{"compound": "YSc3Se6", "space_group": "P21/m", "method": "r2SCAN", "bulk-to-shear modulus ratio": 1.89, "longitudinal speed of sound [km s⁻¹]": 4.58, "S-wave velocity VS [km s⁻¹]": 2.55, "average speed of sound [km s⁻¹]": 2.84, "Debye characteristic temperature [K]": 294, "κ_min [W m-1 K-1]": 0.65}
{"compound": "Cu4NiSi2S7", "space_group": "P1", "method": "r2SCAN", "bulk-to-shear modulus ratio": 2.26, "longitudinal speed of sound [km s⁻¹]": 5.89, "S-wave velocity VS [km s⁻¹]": 3.11, "average speed of sound [km s⁻¹]": 3.48, "Debye characteristic temperature [K]": 400, "κ_min [W m-1 K-1]": 1.0}
{"compound": "Sc6P2SeS3", "space_group": "C2/m", "method": "r2SCAN", "interband contribution to ε2 at 0.5 eV": 83, "interband contribution to ε2 at 0.75 eV": 23, "interband contribution to ε2 at 1 eV": 8.5, "interband contribution to ε2 at 1.25 eV": 5.1, "interband contribution to ε2 at 1.5 eV": 3.3, "interband contribution to ε2 at 2 eV": 2.3}
{"compound": "RbCoCl3 (rubidium cobalt trichloride)", "space_group": "P63/mmc", "method": "r²SCAN+U+rVV10", "Curie-Weiss temperature θCW [K]": -49}